DFT results

PBEsol ΔSCF on HSE06 geometries gives a Si atom (bonded to 3 N at 1.82 to 1.93 Å; 5.5 Å from the defect's centre; 2.1 Å into the amorphous Si3N4 from the interface) at a Si dangling bond (backed by three N) with Al in place of the Si (charge -3; spin moment 1 μB; 2.1 Å into the amorphous Si3N4 from the interface) in a stack of layer of SiO2 on top of Si3N4 (remark: atoms' shifts narrowly missed their lab check; one small model of the interface; the frozen core made Si's shifts 12% too large in test molecules) an initial-state (IS) core-level shift ΔEIS of Si 2p, with the mean binding energy inside the defect-free amorphous Si3N4 taken as zero of -2.57 eV and a screening contribution to the Si 2p binding-energy shift with respect to the average inside the a-Si3N4 without the defect of -0.21 eV.